Rb8O3Cl2 (C2/m) by r2SCAN+rVV10 => m_e* 0.46 m_0